Within DFT-r2SCAN, tetragonal BaNiSe₂ (P4/nmm) is found to have an energy of formation of -1.3 eV/atom.

Within DFT-r2SCAN, perovskite NdMnO₃ is found to have an energy of formation of -3.0 eV/atom.

Within r2SCAN+rVV10, rhombohedral CoSiTe₃ (R-3) is found to have an energy of formation of -0.1 eV/atom.

Within DFT-r2SCAN, tetragonal Li₂Co₄O₅ (I-4m2) is found to have an energy of formation of -1.3 eV/atom.

monoclinic Mg₃Mn₂VO₆ (C2) was studied in r2SCAN+U, where its energy of formation equals -2.5 eV/atom.

Within DFT-PBE, NbRhSb (P63mc) is found to have an energy of formation of -0.3 eV/atom.

Within DFT-PBE, Cs3KSiS4 (R3m) is found to have an energy of formation of -1.1 eV/atom.

Within DFT-PBE, tetragonal Cs₄PbMnS₄ (I-4) is found to have an energy of formation of -0.8 eV/atom.

Within r2SCAN+U, Fe2(AsO4)Cl (I41/a) is found to have an energy of formation of -1.4 eV/atom.

orthorhombic MgNiB (Pnma) was studied in DFT-PBE, where its energy of formation equals -0.1 eV/atom.

Within DFT-PBE, rock-salt RbI (Fm-3m) is found to have an energy of formation of -1.5 eV/atom. Experimentally, RbI (Fm-3m) has a formation enthalpy of -333.9 kJ/mol, or -1.73 eV/atom (B1, 298.15 K).

Within DFT-PBE, ZrTa6Se2S (P4/nmm) is found to have an energy of formation of -0.6 eV/atom.

orthorhombic CoNbCl₆ (Fdd2) was studied in DFT-PBE, where its energy of formation equals -1.1 eV/atom.

orthorhombic BeSiO₃ (Ibam) was studied in DFT-r2SCAN, where its energy of formation equals -3.0 eV/atom.

Within r2SCAN+U, SmMoO3 (Pnma) is found to have an energy of formation of -2.9 eV/atom.

Within DFT-r2SCAN, orthorhombic CsMn₃CoP₃ (Pmm2) is found to have an energy of formation of -0.6 eV/atom.